Calculated properties

Formula  Space group  System  Functional  ΔEc vs Si (HSE06) [eV]  Hole barrier Φh from Si at the HSE06 level [eV]  Lower of the electron and hole barrier heights from silicon calculated with HSE06 [eV]
orthorhombic Rb2SnO2S  No. 63  (0 1 0) facet, against: Si  band alignment (HSE06, as a correction to r²SCAN+rVV10)  1.90  0.44  0.44